First-principles data

a-InGaZnO4 at a low density of 5.53 g/cm³, O atom (neighbours Ga at 1.82 Å (which has 4 O), In at 2.04 Å (5 O), In at 2.26 Å (4 O); 3.21 Å from the defect) at an O vacancy (charge 0; the missing O was bonded to 2 In and 1 Ga; nearest metals In at 1.9 Å, In at 2.0 Å, Ga at 2.9 Å, Zn at 3.9 Å and Zn at 4.0 Å) | LAK with a full core hole on r2SCAN geometries (remark: such values missed their lab check; a learned potential made the glass) | defect-induced shift of the same atom's O K-edge onset: -0.25 eV | O K-edge absorption centroid shift relative to the same atom without the defect: -0.04 eV
amorphous oxide of Ga and Zn in the atomic ratio 5:1, O atom (neighbours Ga at 1.85 Å (which has 4 O), Ga at 1.92 Å (4 O), Ga at 1.99 Å (4 O); 2.22 Å from the defect) at an O vacancy (charge +2; the missing O was bonded to 4 Ga; nearest metals Ga at 1.9 Å, Ga at 2.1 Å, Ga at 2.2 Å, Ga at 2.4 Å and Ga at 3.6 Å) | LAK with a full core hole on r2SCAN geometries (remark: such values missed their lab check; a learned potential made the glass) | defect-induced shift of the same atom's O K-edge onset: 0.09 eV | O K-edge absorption centroid shift relative to the same atom without the defect: -0.52 eV
amorphous indium gallium zinc oxide with an atomic ratio of In:Ga:Zn = 2:1:2, O atom (neighbours In at 2.09 Å (which has 4 O), In at 2.12 Å (5 O), Zn at 2.17 Å (4 O), In at 2.18 Å (5 O); 2.32 Å from the defect) at an O vacancy (charge +2; the missing O was bonded to 2 In, 1 Ga and 1 Zn; nearest metals Ga at 2.1 Å, Zn at 2.4 Å, In at 2.4 Å, In at 2.7 Å and Ga at 3.0 Å) | LAK with a full core hole on r2SCAN geometries (remark: such values missed their lab check; a learned potential made the glass; includes a lasting rearrangement of the glass) | defect-induced shift of the same atom's O K-edge onset: 0.29 eV | O K-edge absorption centroid shift relative to the same atom without the defect: -0.30 eV
amorphous oxide of Ga and Zn in the atomic ratio 1:2, O atom (of a hydroxyl; neighbours Zn at 1.91 Å (which has 4 O), Zn at 1.96 Å (4 O); H at 0.984 Å; 0.98 Å from the defect) at interstitial H (charge +1; as a hydroxyl; nearest metals Zn at 2.3 Å, Zn at 2.4 Å, Ga at 2.5 Å, Zn at 2.8 Å and Zn at 3.0 Å) | LAK with a full core hole on r2SCAN geometries (remark: such values missed their lab check; a learned potential made the glass) | defect-induced shift of the same atom's O K-edge onset: 1.67 eV | O K-edge absorption centroid shift relative to the same atom without the defect: 1.12 eV
amorphous In-Ga-Zn oxide (In:Ga:Zn = 2:3:1), O atom (neighbours Ga at 1.85 Å (which has 4 O), Zn at 2.02 Å (4 O), Ga at 2.15 Å (6 O), In at 2.17 Å (5 O); 3.77 Å from the defect) at an O vacancy (charge +2; the missing O was bonded to 1 In, 2 Ga and 1 Zn; nearest metals In at 2.0 Å, Ga at 2.0 Å, Zn at 2.2 Å, Ga at 2.4 Å and Ga at 3.4 Å) | r2SCAN with a full core hole (remark: such values missed their lab check; a learned potential made the glass; includes a lasting rearrangement of the glass) | defect-induced shift of the same atom's O K-edge onset: 0.81 eV | O K-edge absorption centroid shift relative to the same atom without the defect: -0.22 eV
amorphous In-Ga-Zn oxide (In:Ga:Zn = 1:3:6), O atom (neighbours Ga at 1.85 Å (which has 4 O), Zn at 2.01 Å (3 O), Zn at 2.07 Å (5 O), Ga at 2.13 Å (5 O); 2.76 Å from the defect) at an O vacancy (charge 0; the missing O was bonded to 1 Ga and 3 Zn; nearest metals Zn at 1.7 Å, Zn at 1.7 Å, Zn at 1.9 Å, Ga at 2.1 Å and Ga at 3.3 Å) | r2SCAN with half a core hole (remark: such values missed their lab check; a learned potential made the glass) | defect-induced shift of the same atom's O K-edge onset: -0.19 eV | O K-edge absorption centroid shift relative to the same atom without the defect: -0.20 eV
amorphous indium gallium zinc oxide with an atomic ratio of In:Ga:Zn = 2:1:1, O atom (neighbours Ga at 1.80 Å (which has 4 O), In at 2.05 Å (6 O), In at 2.16 Å (6 O); 2.2 Å from the defect) at an O vacancy (charge +2; the missing O was bonded to 1 In and 2 Ga; nearest metals Ga at 2.3 Å, In at 2.5 Å, Ga at 2.6 Å, In at 3.1 Å and In at 3.6 Å) | r2SCAN with a full core hole (remark: such values missed their lab check; a learned potential made the glass) | defect-induced shift of the same atom's O K-edge onset: 0.08 eV | O K-edge absorption centroid shift relative to the same atom without the defect: 0.19 eV
amorphous oxide of In and Zn in the atomic ratio 1:1, O atom (of a hydroxyl; neighbours Zn at 1.98 Å (which has 4 O), In at 2.15 Å (5 O), Zn at 2.20 Å (4 O); H at 1.004 Å; 1.0 Å from the defect) at interstitial H (charge +1; as a hydroxyl; nearest metals Zn at 2.5 Å, Zn at 2.5 Å, In at 2.6 Å, Zn at 2.9 Å and Zn at 2.9 Å) | r2SCAN with a full core hole (remark: such values missed their lab check; a learned potential made the glass) | defect-induced shift of the same atom's O K-edge onset: 2.25 eV | O K-edge absorption centroid shift relative to the same atom without the defect: 0.85 eV
amorphous oxide of In and Zn in the atomic ratio 2:1, O atom (neighbours Zn at 2.05 Å (which has 5 O), In at 2.07 Å (5 O), In at 2.20 Å (5 O), In at 2.38 Å (6 O); 3.78 Å from the defect) at an O vacancy (charge 0; the missing O was bonded to 3 In and 1 Zn; nearest metals Zn at 1.8 Å, In at 1.8 Å, In at 2.5 Å, In at 2.7 Å and Zn at 3.8 Å) | LAK with a full core hole on r2SCAN geometries (remark: such values missed their lab check; a learned potential made the glass) | defect-induced shift of the same atom's O K-edge onset: -0.54 eV | O K-edge absorption centroid shift relative to the same atom without the defect: -0.23 eV
amorphous oxide of Ga and Zn in the atomic ratio 2:1, O atom (neighbours Ga at 1.80 Å (which has 4 O), Ga at 1.85 Å (4 O), Zn at 2.00 Å (4 O); 3.36 Å from the defect) at an O vacancy (charge +2; the missing O was bonded to 2 Ga and 1 Zn; nearest metals Zn at 2.6 Å, Ga at 2.9 Å, Ga at 3.0 Å, Ga at 3.1 Å and Ga at 3.2 Å) | r2SCAN with half a core hole (remark: such values missed their lab check; a learned potential made the glass) | defect-induced shift of the same atom's O K-edge onset: 0.10 eV | O K-edge absorption centroid shift relative to the same atom without the defect: 0.03 eV
amorphous indium gallium zinc oxide with an atomic ratio of In:Ga:Zn = 3:2:1, O atom (neighbours In at 2.02 Å (which has 4 O), In at 2.09 Å (5 O), In at 2.16 Å (5 O); 2.61 Å from the defect) at an O vacancy (charge 0; the missing O was bonded to 1 In, 1 Ga and 1 Zn; nearest metals Zn at 1.6 Å, Ga at 1.6 Å, In at 2.2 Å, Ga at 3.2 Å and Ga at 3.7 Å) | LAK with a full core hole on r2SCAN geometries (remark: such values missed their lab check; a learned potential made the glass) | defect-induced shift of the same atom's O K-edge onset: -0.46 eV | O K-edge absorption centroid shift relative to the same atom without the defect: -0.02 eV
amorphous indium gallium zinc oxide with an atomic ratio of In:Ga:Zn = 3:1:1, O atom (neighbours Ga at 1.86 Å (which has 4 O), In at 2.03 Å (4 O), Zn at 2.07 Å (4 O); 2.88 Å from the defect) at an O vacancy (charge +2; the missing O was bonded to 4 In; nearest metals In at 2.2 Å, In at 2.5 Å, In at 2.6 Å, In at 2.7 Å and In at 3.1 Å) | r2SCAN with half a core hole (remark: such values missed their lab check; a learned potential made the glass) | defect-induced shift of the same atom's O K-edge onset: -1.48 eV | O K-edge absorption centroid shift relative to the same atom without the defect: -0.44 eV